DFT results

monoclinic Sr2Zn3(PO4)2(TeO3)2 (P2_1/c, monoclinic) was studied in r²SCANh, where its theoretical band gap E_g equals 5.3 eV.
Ca2LaCu6 (Imma) was studied in DFT-r2SCAN, where its calculated density equals 5.89 g/cm^3, its energy relative to competing phases equals 28 meV/atom, its atomisation energy per atom equals 3.61 eV atom⁻¹ and its density of states at the Fermi energy equals 0.50 per eV per atom.
Sr3Fe2MoO9 (P21/c) was studied in r²SCAN+U, where its net spin moment equals 0.0 Bohr magnetons per atom.
cubic Ti3SnO (Pm-3m, cubic) was studied in DFT-r2SCAN, where its net spin moment equals 0.7 Bohr magnetons per atom.
BaMg2P2 (P-3m1) was studied in strained cells' stresses (r²SCAN), where its longitudinal (P-wave) modulus fed into AMSET equals 109 GPa.
Within r²SCAN+rVV10 with independent particles and HSE06's gap, where absorption reaches 1 per μm, orthorhombic Rb2LiNbS4 (Fddd, orthorhombic) is found to have an optical absorption edge taken at α = 1 μm⁻¹ of 3.49 eV.
Within r²SCAN0, tetragonal Sr2AlTaO6 (strontium aluminum tantalate) (P4/mmm, tetragonal) is found to have a theoretical band gap E_g of 3.6 eV.
Within Meep, on r²SCAN+rVV10, orthorhombic Y3NiGe2 (Pnma, orthorhombic) is found to have a polarization extinction ratio (PER) of the wire grid at 193 nm of 20.2 dB and a TM transmittance of the wire-grid polarizer at 193 nm of 30 %.